{"formula": "Au4Bi4O4Se3S", "sg": "Imm2, orthorhombic", "xc": "BLYP", "remark": "doubtful: it includes the strain energy of another functional's geometry", "formation energy referenced to the Cmme phases of AuBiOS and AuBiOSe [meV atom⁻¹]": 1.816}